At the r2SCAN with hybrid band edges level, the a-Hf0.7Al0.3O1.35N0.34–GaN interface (remark: a learned potential made the glass) shows a barrier height for holes going from the semiconductor to the insulator of 0.088 eV.
According to r2SCAN+rVV10 with HSE06 band edges, an Ir (001) coating on HfO2 (101) (tetragonal zirconia structure) has an n-type barrier height of 3.13 eV.
According to r2SCAN+rVV10 with HSE06 band edges, F-43m GaSb(110) on P212121 GeF2(011) has a barrier height for holes going from the film to the substrate of 2.69 eV and a barrier height for electrons going from the substrate to the film of -1.84 eV.
At the r2SCAN+rVV10 with HSE06 band edges level, a L12 Ni3Si (111) contact on ilmenite-type CaSnO3 (0001) (remark: this method failed a lab check: a barrier's change between two metals on one substrate) shows an n-type barrier height of 2.96 eV and a p-type barrier height of 1.84 eV.
At the r2SCAN+rVV10 level, a tetragonal Hf3Si2 (111)/orthorhombic Ag3Sn (001) junction shows an interface separation energy of 2.63 J/m^2, a smallest cross-interface atomic separation of 2.74 Å and a work function of the film minus that of the substrate of -0.46 eV.
According to r2SCAN with hybrid band edges, amorphous BeO on monolayer MoS2 (remark: a learned potential made the glass; this method failed its lab check) has a barrier height for electrons going from the semiconductor to the insulator of 4.102 eV and a barrier height for holes going from the semiconductor to the insulator of 2.145 eV.
At the r2SCAN meta-GGA level, Yb3Si5 on an InGaAs2 (001) substrate shows an interface energy of 0.19 J/m^2.
According to r2SCAN+rVV10, Cu(111) on Ta2O5(111) (B-type pentoxide structure) has a film–substrate separation of 1.67 Å.
At the r2SCAN+rVV10 level, Pm-3m NdCd(100) on I4/mmm Ba4As2O(001) shows a smallest cross-interface atomic separation of 2.60 Å and an interfacial dipole of 2.01 eV.
According to r2SCAN+rVV10, a cubic V3Sn (100)/rhombohedral Al2O3 (01-12) junction (remark: this method failed a lab check: work of separation) has an interface separation energy of 2.14 J/m^2.
According to r2SCAN with HSE06 band edges, Al on H-terminated diamond(110) (remark: this method failed its lab check) has an n-type barrier height of 4.91 eV and a p-type barrier height of 0.38 eV.
At the r2SCAN with HSE06 band edges level, HfH2 on Ge(110) (remark: this method failed its lab check) shows an n-type barrier height of 0.48 eV and a p-type barrier height of 0.18 eV.
According to r2SCAN with HSE06 band edges, PdSn4 on a GaN (000-1) substrate (remark: this method failed its lab check) has an n-type barrier height of 1.48 eV and a p-type barrier height of 1.67 eV.
At the r2SCAN+rVV10 level, an epitaxial SrTiO3/Si (100) junction, with 4 added O atoms (remark: not checked against measurements) shows an electronic contribution to the film's out-of-plane dielectric constant of 5.49.
At the r2SCAN+rVV10 with dielectric-dependent hybrid r2SCAN band edges level, the cubic CuBr (100)/tetragonal Ga2AsP (001) [zincblende (100)] heterojunction, coincidence cell 4 (remark: not checked against measurements) shows a barrier height for holes going from the film to the substrate of -0.14 eV and a barrier height for electrons going from the substrate to the film of 0.69 eV.
According to r2SCAN+rVV10, a rutile IrO2 (110)/rhombohedral SnSb2Te4 (0001) junction has a smallest cross-interface atomic separation of 2.03 Å and an interfacial dipole of 1.34 eV.